Simulation summary

Formula	Space group	Case	Functional	E(ε) − E(0) [meV/atom]	Uniaxial stress (tension positive) [GPa]
Cd1 O6 Sn5	No. 8	+1.5% strain along [100], no Poisson relaxation	PBE+D3(BJ)	0.919	1.225